Calculated properties

1. near-interface O vacancy with both H and F added, for a-HfO₂ on a-In₃GaZn₂O₈, a-In₃GaZn₂O₈ side of interface 1, d = 0.5 Å: r²SCAN (remark: one site in one model; one charge is only metastable; the glass itself may hold the carrier; the same calculation in HSE06 missed its lab check) +2/0 trap level above the valence band edge of amorphous In₃GaZn₂O₈ 1.54 eV
2. oxygen-vacancy–nitrogen complex near the interface of an amorphous Al₂O₃ film on amorphous In₃GaZn₂O₈, a-In₃GaZn₂O₈ side of interface 1, d = 2.6 Å: HSE (remark: one site in one model; includes a wider rearrangement of the stack; this method missed its lab check) +3/+2 trap level above the valence band edge of amorphous In₃GaZn₂O₈ 1.23 eV